Computed values

We ran WC on a (110) slab of GaMn (~9 Å thick ({100} of the parent cubic lattice)) and found that its magnetic moment is 1.2 μB/atom.